{"formula": "Sb2Te3", "case": "struck Sb lattice atom, tetradymite, 140-atom cell, T = 0 K, lattice relaxed with r2SCAN+rVV10, knock-on atom with 6 Te neighbours, direction about 3° from pointing straight at one of them, 3° from pointing straight at a bonded neighbour, 54° to the c axis, 0.1 Å miss distance from the Te atom 3.0 Å ahead, one MD trajectory, recoil energy 14.3 eV", "xc": "r2SCAN molecular dynamics", "primary knock-on atom (PKA) kinetic energy Ek at a simulation time of 7.56 fs [eV]": 13.92, "primary knock-on atom (PKA) kinetic energy Ek at a simulation time of 9.96 fs [eV]": 13.55, "primary knock-on atom (PKA) kinetic energy Ek at a simulation time of 17.44 fs [eV]": 10.83, "primary knock-on atom (PKA) kinetic energy Ek at a simulation time of 23.12 fs [eV]": 6.84, "primary knock-on atom (PKA) kinetic energy Ek at a simulation time of 34.91 fs [eV]": 0.52, "primary knock-on atom (PKA) kinetic energy Ek at a simulation time of 51.77 fs [eV]": 0.15}